Computed values

## wurtzite ZnO in P63mc, Cr migration by the interstitial mechanism, path: the lowest for long-range travel within one plane, charge +3
r²SCAN results
remark: the supercell may bias an open shell's anisotropy; not checked against measurements
migration barrier at a hydrostatic volume change of -1.5%: 1.450 eV
migration barrier at a hydrostatic volume change of +1.5%: 1.256 eV
migration barrier at -2% biaxial strain in the (001) plane: 1.373 eV
migration barrier at +2% biaxial strain in the (001) plane: 1.315 eV
migration barrier at -1% strain under uniaxial stress along [100] in the most favourable orientation: 1.329 eV
migration barrier at +1% strain under uniaxial stress along [100] in the most favourable orientation: 1.311 eV

## Cl-covered monoclinic HfO2(-111), 9.2 Cl atoms/nm², reaction Hf(CH3CN)* + 4 Cl* → Hf vacancy + HfCl4(CH3CN)(g) at a top Hf atom (originally bonded to 4 O and 3 Cl), 1.31 nm² cell
RPBE//r²SCAN+rVV10 results
remark: not checked against measurements; includes the strain of a crowded layer; may include a rearrangement of the surface
desorption energy of the etch product: 0.06 eV